First-principles data

According to DFT (r2SCAN), Eu5 Pt4 (Pnma) has an average net Bader charge per Eu atom of 1.27 e and an average net Bader charge per Pt atom of -1.59 e. According to DFT (r2SCAN), Al3 Ca3 Si2 Zn1 (P-62m) has an average net Bader charge per Ca atom of 1.32 e, an average net Bader charge per Zn atom of -1.25 e, an average net Bader charge per Al atom of 0.55 e and an average net Bader charge per Si atom of -2.17 e. According to DFT (r2SCAN), Cu1 O1 Y3 (Cmcm) has an average net Bader charge per Y atom of 1.32 e, an average net Bader charge per Cu atom of -2.25 e and an average net Bader charge per O atom of -1.57 e. According to DFT (r2SCAN), C2 In1 Nb4 Sb1 (P-6m2) has an average net Bader charge per Nb atom of 1.29 e, an average net Bader charge per In atom of -0.57 e, an average net Bader charge per C atom of -1.89 e and an average net Bader charge per Sb atom of -0.79 e.